Relaxed structures from a DFT study of these cases:
- an O vacancy with added S near the interface of amorphous Al2O3 on amorphous InGaZnO4
- an O vacancy near the interface of amorphous Al2O3 on amorphous InGaZnO4

They can include metastable forms and reference structures, such as a clean host or a free molecule. Learned potentials proposed many of the starting structures, and made any amorphous part.

A periodic cell (Al52Ga20In20O157SZn20, charge +5, net moment 1 μB), relaxed in HSE06:
270
Lattice="11 0 0 0 11 0 0 0 25.6374" pbc="T T T"
O 7.557 9.509 0.233
O 0.254 9.932 0.205
O 5.484 7.162 0.299
Ga 8.203 3.825 0.456
In 2.524 3.988 0.602
Zn 3.592 0.565 0.709
Zn 7.059 0.309 0.807
Ga 5.625 5.369 1.079
O 8.868 5.413 1.121
In 3.474 7.539 1.117
O 1.333 7.742 1.124
In 9.395 9.11 1.083
O 5.966 3.298 1.203
In 10.89 6.159 1.211
O 3.794 5.425 1.366
O 9.084 2.706 1.626
O 3.303 9.825 1.581
O 0.407 0.969 1.737
O 3.119 2.234 1.662
Zn 10.985 2.895 1.691
Zn 1.427 9.693 1.845
O 0.898 4.516 2.175
O 5.742 0.362 2.281
O 8.728 10.681 2.385
O 9.643 7.586 2.532
Ga 5.741 2.165 2.592
O 6.322 5.692 2.814
Zn 8.383 5.903 3
Ga 10.314 0.326 3.067
O 4.268 7.74 3.061
Ga 2.824 2.062 3.463
Zn 8.82 2.903 3.547
O 0.348 9.765 3.481
In 4.207 9.915 3.487
O 1.039 6.741 3.708
O 7.122 2.105 3.811
O 4.565 2.741 3.905
Zn 4.947 4.763 3.964
Ga 1.317 4.905 3.999
Ga 10.732 8.01 3.978
O 2.874 0.396 4.164
O 9.305 4.603 4.236
In 7.327 10.982 4.151
O 1.537 3.031 4.273
Zn 2.866 7.141 4.297
In 5.985 7.408 4.299
O 5.982 9.461 4.393
O 10.052 1.482 4.455
O 3.169 5.206 4.612
O 7.877 6.945 4.952
Zn 1.558 10.226 5.04
O 2.929 8.876 5.115
O 8.719 10.083 5.422
Ga 5.704 2.502 5.511
O 6.155 4.311 5.482
Zn 0.149 2.948 5.655
O 10.608 8.163 5.768
O 0.843 4.934 5.928
In 8.259 5.055 5.929
O 6.563 0.966 5.958
O 5.001 6.906 6.094
In 9.733 0.544 6.429
In 2.778 4.148 6.473
In 8.611 8.272 6.539
O 4.159 2.454 6.627
Zn 0.244 6.575 6.733
O 0.753 10.771 6.723
In 3.826 8.358 6.933
O 9.771 2.595 7.02
Zn 2.784 0.998 7.087
O 1.528 2.544 7.139
Zn 5.654 5.446 7.284
O 9.338 6.364 7.345
O 4.13 10.46 7.299
O 1.708 7.735 7.602
O 7.422 4.419 7.718
In 6.336 10.873 7.668
O 7.039 8.883 7.79
Ga 0.777 9.333 7.889
O 8.43 0.443 8.104
O 4.03 4.595 8.106
In 8.084 2.562 8.434
Ga 4.426 2.738 8.575
O 6.087 1.907 8.663
In 0.233 3.019 8.73
O 10.108 9.102 8.686
Zn 8.482 5.543 8.959
O 4.172 8.38 9.028
O 3.301 1.223 9.144
O 5.963 6.171 9.167
Ga 3.854 10.282 9.195
O 1.939 9.819 9.324
O 9.417 3.818 9.552
Zn 2.232 7.688 9.569
In 6.286 8.182 9.609
O 10.876 1.225 9.752
O 5.654 10.426 9.826
O 1.687 3.906 9.889
In 9.345 10.878 9.916
Zn 1.594 0.521 10.147
Ga 4.627 5.314 10.082
O 8.322 7.046 10.228
Ga 9.963 7.915 10.162
O 4.508 3.451 10.38
O 0.493 6.987 10.394
Zn 6.149 1.295 10.554
O 8.096 1.447 10.599
O 3.198 6.424 10.696
Ga 2.818 2.973 11.082
O 9.73 9.375 11.345
In 9.32 2.815 11.498
In 1.251 5.37 11.467
O 2.168 1.386 11.739
O 5.45 5.925 11.86
Zn 7.519 6.161 11.871
Ga 4.233 7.522 11.895
O 5.903 8.476 11.892
O 3.381 9.35 11.855
O 0.025 3.687 12.071
O 5.331 1.241 12.271
Zn 5.039 10.339 12.284
O 8.195 4.412 12.368
O 2.712 4.169 12.462
O 10.137 1.221 12.95
Ga 0.989 1.253 13.119
Zn 4.286 4.892 13.055
Ga 9.776 8.855 13.107
O 8.31 7.638 13.233
Ga 2.297 9.072 13.332
O 3.305 7.301 13.46
O 0.538 8.25 13.516
O 0.699 5.573 13.624
Ga 5.949 2.068 13.726
Ga 6.692 8.381 13.671
Al 0.17 3.95 13.775
O 5.736 3.898 13.943
Al 8.063 4.012 14.037
O 6.314 10.143 13.99
O 1.511 10.709 13.96
O 7.746 2.259 14.18
O 1.076 2.588 14.399
O 9.44 9.847 14.642
Al 0.709 6.904 14.677
In 9.296 0.96 14.847
O 9.704 3.942 14.827
O 7.498 5.394 15.067
O 5.737 7.565 15.126
O 3.106 9.154 15.136
Al 3.734 7.436 15.241
O 5.243 1.336 15.329
Al 5.763 5.058 15.297
O 4.146 5.625 15.315
Al 6.134 10.82 15.568
O 10.233 7.071 15.665
Al 1.908 10.335 15.668
O 2.051 6.719 15.777
O 3.124 3.344 15.932
Al 9.824 8.811 16.026
Al 1.518 2.488 16.118
Al 8.641 6.364 16.051
Al 2.621 5.049 16.151
O 7.696 0.292 16.304
O 2.211 0.903 16.364
Al 4.567 2.545 16.429
O 8.156 8.066 16.396
O 0.442 9.545 16.445
O 10.47 1.88 16.521
O 0.856 4.235 16.529
Al 10.146 3.676 16.582
O 5.824 3.823 16.639
Al 6.363 7.988 16.822
O 5.573 9.718 16.799
O 8.877 4.874 17.17
O 4.175 7.627 17.358
Al 7.159 4.439 17.542
O 6.725 6.157 17.545
O 2.73 10.077 17.759
O 2.812 5.19 17.942
Al 4.245 9.305 17.862
Al 7.68 0.664 17.963
O 4.277 1.79 17.98
O 7.609 2.501 18.058
Al 1.028 9.452 18.146
Al 2.585 0.901 18.197
O 1.568 2.469 18.157
Al 2.99 6.85 18.447
O 10.186 3.37 18.512
Al 1.395 4.263 18.526
Al 10.88 1.694 18.591
O 1.518 7.814 18.616
O 6.725 8.39 18.604
O 10.282 8.941 18.682
O 9.241 0.625 18.779
O 0.246 5.619 18.845
O 0.837 0.132 18.853
O 6.33 0.314 19.108
Al 7.262 6.835 19.143
Al 9.678 4.965 19.231
O 8.981 6.617 19.248
Al 10.826 7.309 19.255
Al 4.962 1.431 19.536
S 8.098 2.787 19.523
O 7.43 4.244 19.497
O 4.543 9.368 19.653
Al 9.502 10.12 19.718
Al 6.331 9.583 19.803
O 3.417 0.685 20.027
O 3.621 6.651 20.121
O 1.884 4.179 20.343
O 6.128 6.226 20.376
O 7.972 9.856 20.433
O 0.378 1.88 20.456
O 5.854 2.572 20.663
Al 0.849 0.172 20.756
O 1.8 9.62 20.761
Al 6.004 4.562 21.029
O 9.734 4.659 20.973
O 0.034 7.368 21
Al 3.495 10.066 20.99
Al 2.887 5.406 21.104
Al 4.946 7.401 21.216
O 10.301 10.438 21.191
Al 1.224 2.979 21.486
O 6.156 8.728 21.456
O 4.317 4.51 21.719
Al 1.51 8.123 21.814
Al 0.031 5.751 21.873
O 3.518 8.433 22.009
Al 6.735 1.877 22.12
Al 7.563 9.603 22.123
O 1.804 6.279 22.174
O 8.37 2.439 22.402
O 7.141 4.817 22.396
O 1.025 0.393 22.529
O 2.622 2.464 22.534
Al 8.896 4.335 22.543
O 6.738 0.154 22.634
O 3.9 10.985 22.604
O 0.405 4.01 22.664
Al 4.039 3.351 23.045
O 5.071 6.696 22.995
Al 10.562 10.277 22.965
O 9.696 5.997 23.061
O 8.974 9.158 23.074
O 5.593 2.532 23.233
Al 2.479 0.836 23.285
O 0.652 8.812 23.284
Al 6.483 5.858 23.718
Al 4.09 8.053 23.655
Al 5.285 10.915 23.715
Al 9.226 7.514 23.802
Al 8.893 1.923 24.06
O 10.049 0.608 24.219
O 7.503 7.238 24.15
O 5.36 9.215 24.182
O 9.356 3.683 24.32
Al 0.157 3.97 24.399
O 2.777 8.042 24.748
O 4.006 3.545 24.769
O 2.195 0.524 24.945
Al 0.984 8.388 25.042
Al 5.7 2.72 25.095
O 6.56 4.701 25.071
O 5.187 0.885 25.177
O 7.519 1.998 25.174
O 0.993 5.216 25.241
Al 6.528 8.32 25.189
O 10.204 7.677 25.252
O 0.626 2.593 25.361
Al 0.508 0.761 25.539

A periodic cell (Al52Ga20In20O158Zn20), relaxed in r2SCAN:
270
Lattice="11 0 0 0 11 0 0 0 25.6374" pbc="T T T"
O 0.304 9.923 0.138
O 7.594 9.533 0.184
O 5.537 7.235 0.355
In 2.579 3.978 0.525
Ga 8.256 3.704 0.555
Zn 3.659 0.566 0.683
Zn 7.018 0.299 0.762
Ga 5.696 5.41 1.02
O 8.841 5.356 1.133
In 3.501 7.549 1.105
O 1.347 7.735 1.098
In 9.425 9.119 1.075
O 6.111 3.318 1.178
In 10.894 6.147 1.215
O 3.852 5.42 1.288
O 3.196 2.243 1.636
O 3.336 9.834 1.556
O 0.493 0.923 1.718
O 9.221 2.629 1.691
Zn 0.114 2.863 1.738
Zn 1.454 9.692 1.818
O 0.969 4.523 2.147
O 5.765 0.375 2.29
O 8.767 10.68 2.38
O 9.654 7.565 2.531
Ga 5.812 2.193 2.583
O 6.361 5.684 2.791
Zn 8.404 5.898 3.027
Ga 10.358 0.327 3.058
O 4.288 7.737 3.065
Ga 2.871 2.081 3.445
O 0.386 9.753 3.469
In 4.241 9.922 3.482
Zn 8.911 2.91 3.599
O 1.069 6.754 3.682
O 7.196 2.129 3.794
O 4.612 2.766 3.887
Zn 4.999 4.787 3.961
Ga 1.345 4.914 3.982
Ga 10.745 8.006 3.988
O 2.901 0.415 4.149
In 7.371 10.988 4.148
O 1.55 3.029 4.243
O 9.404 4.625 4.238
Zn 2.888 7.157 4.311
In 6.026 7.395 4.319
O 6.018 9.457 4.41
O 10.127 1.482 4.458
O 3.206 5.218 4.581
O 7.938 6.93 4.971
Zn 1.586 10.246 5.035
O 2.958 8.894 5.12
O 8.772 10.094 5.429
Ga 5.71 2.522 5.529
O 6.203 4.318 5.486
Zn 0.179 2.987 5.67
O 10.667 8.176 5.786
O 6.545 0.964 5.93
O 0.875 4.965 5.91
In 8.336 5.026 5.971
O 5.022 6.889 6.123
In 9.773 0.586 6.449
In 2.817 4.208 6.494
O 4.149 2.47 6.625
In 8.652 8.288 6.582
O 0.824 10.815 6.736
Zn 0.286 6.585 6.771
O 9.737 2.688 6.988
In 3.865 8.376 6.957
Zn 2.748 1.016 7.098
O 1.526 2.599 7.164
Zn 5.7 5.488 7.348
O 4.119 10.493 7.328
O 9.399 6.364 7.395
O 1.748 7.74 7.622
In 6.329 10.902 7.678
O 7.419 4.477 7.778
O 7.016 8.894 7.784
Ga 0.801 9.348 7.888
O 8.427 0.478 8.099
O 4.068 4.621 8.142
In 8.085 2.6 8.472
Ga 4.416 2.772 8.599
O 6.072 1.929 8.661
O 10.111 9.11 8.661
In 0.255 3.1 8.781
Zn 8.502 5.585 9.021
O 4.186 8.412 9.078
O 3.287 1.264 9.169
O 5.989 6.207 9.242
Ga 3.849 10.317 9.237
O 1.933 9.842 9.352
O 9.433 3.866 9.591
Zn 2.268 7.708 9.59
O 10.861 1.257 9.724
In 6.321 8.244 9.664
O 1.784 3.918 9.933
O 5.647 10.482 9.868
In 9.316 10.904 9.935
Zn 1.572 0.56 10.146
Ga 4.691 5.329 10.2
Ga 10.011 7.956 10.18
O 8.348 7.122 10.254
O 4.567 3.451 10.432
O 0.535 7.004 10.4
Zn 6.102 1.353 10.593
O 8.053 1.498 10.595
O 3.218 6.442 10.732
Ga 2.876 2.97 11.172
O 9.862 9.432 11.363
In 1.321 5.391 11.498
In 9.284 2.837 11.565
O 2.155 1.377 11.767
O 5.459 5.994 11.938
Zn 7.544 6.266 11.922
Ga 4.238 7.566 11.94
O 3.343 9.386 11.882
O 0.08 3.648 12.023
O 5.872 8.585 11.995
O 5.233 1.29 12.307
O 8.138 4.47 12.274
Zn 4.988 10.396 12.369
O 2.803 4.193 12.538
O 10.068 1.175 12.947
Ga 0.917 1.201 13.11
Ga 9.789 8.943 13.141
O 8.302 7.772 13.185
Zn 4.344 4.955 13.258
Ga 2.25 9.057 13.359
O 3.259 7.324 13.47
O 0.657 5.581 13.598
O 0.491 8.229 13.592
Al 0.168 3.934 13.729
Ga 6.709 8.489 13.742
Ga 5.875 2.138 13.766
O 7.707 2.259 14.049
O 5.881 3.991 13.989
Al 7.841 4.091 13.953
O 1.468 10.687 13.985
O 6.354 10.241 14.137
O 1.027 2.535 14.372
O 9.609 3.908 14.605
Al 0.59 6.857 14.738
O 9.483 9.89 14.701
In 9.165 0.985 14.902
O 7.575 5.579 14.925
O 5.726 7.586 15.146
O 3.099 9.179 15.147
O 4.134 5.666 15.283
Al 3.66 7.458 15.271
O 5.215 1.425 15.38
Al 5.884 5.515 15.561
Al 1.877 10.323 15.713
Al 6.197 10.976 15.727
O 2.001 6.713 15.755
O 10.163 7.006 15.812
O 3.101 3.337 15.912
Al 1.484 2.513 16.102
Al 2.571 5.032 16.089
Al 9.829 8.829 16.107
O 0.783 4.275 16.25
Al 8.487 6.369 16.249
Al 10.082 3.758 16.284
O 2.062 0.896 16.423
O 8.166 8.219 16.377
O 7.717 0.475 16.471
Al 4.627 2.677 16.507
O 0.468 9.484 16.48
O 10.358 2.016 16.571
O 5.703 4.101 16.639
Al 6.444 8.128 16.821
O 5.554 9.762 16.846
O 8.736 4.573 17.116
O 6.782 6.286 17.186
O 4.089 7.593 17.326
Al 7.07 3.904 17.707
O 2.716 10.011 17.763
O 2.737 5.137 17.909
Al 4.238 9.253 17.887
O 4.048 1.876 17.965
O 6.517 2.272 17.968
O 1.328 2.538 18.137
Al 2.537 0.878 18.236
Al 1.035 9.338 18.204
Al 7.735 1.002 18.275
Al 2.961 6.787 18.434
O 9.366 0.282 18.505
Al 10.708 1.572 18.526
O 1.421 7.598 18.519
O 6.665 8.249 18.614
Al 1.429 4.224 18.663
O 10.313 8.774 18.655
O 0.86 0.113 18.83
O 10.977 5.208 18.771
O 9.429 2.873 18.968
O 8.933 6.525 19.024
Al 7.149 6.569 19.008
Al 10.719 7.052 19.124
O 6.359 0.192 19.283
Al 5.186 1.565 19.288
O 7.291 4.631 19.317
Al 9.279 4.715 19.3
Al 9.505 9.964 19.638
O 8.348 2.152 19.705
O 4.528 9.185 19.676
Al 6.363 9.486 19.804
O 3.503 0.644 19.943
O 3.506 6.65 20.129
O 1.923 4.19 20.404
O 6.001 6.331 20.372
O 8.037 9.593 20.413
O 0.427 1.85 20.477
O 5.868 2.647 20.622
O 1.79 9.556 20.615
Al 0.842 0.136 20.705
Al 6.105 4.563 20.821
O 0.06 7.223 20.871
Al 3.504 10.095 20.912
O 9.684 4.689 21.023
Al 4.874 7.507 21.134
O 10.298 10.39 21.134
Al 2.928 5.405 21.204
Al 1.249 2.946 21.502
O 6.09 8.815 21.527
O 4.377 4.508 21.711
Al 1.502 8.068 21.722
Al 6.849 1.901 21.93
Al 0.011 5.701 21.865
O 3.446 8.478 21.988
Al 7.592 9.584 22.098
O 1.789 6.263 22.229
O 7.133 4.85 22.312
O 1.094 0.265 22.492
O 2.659 2.419 22.501
O 8.41 2.485 22.464
O 6.872 0.181 22.582
Al 8.851 4.317 22.552
O 3.959 10.985 22.57
O 0.429 3.977 22.671
Al 4.141 3.263 22.943
Al 10.575 10.232 22.914
O 5.01 6.766 22.971
O 9.718 5.979 23.101
O 8.993 9.145 23.085
Al 2.526 0.795 23.245
O 5.676 2.407 23.178
O 0.633 8.732 23.218
Al 5.386 0.008 23.636
Al 6.419 5.874 23.599
Al 4.09 8.156 23.611
Al 9.218 7.494 23.806
Al 8.932 1.922 24.057
O 7.476 7.234 24.102
O 10.111 0.616 24.178
O 5.38 9.29 24.172
O 9.388 3.681 24.378
Al 0.168 3.975 24.404
O 4.039 3.454 24.687
O 2.799 8.097 24.734
O 2.254 0.531 24.918
O 6.437 4.716 24.95
Al 5.769 2.761 25.034
Al 0.999 8.361 24.998
Al 6.54 8.353 25.145
O 5.276 0.889 25.181
O 7.589 2.007 25.213
O 1.014 5.239 25.218
O 10.202 7.662 25.256
O 0.691 2.597 25.36
Al 0.562 0.753 25.504
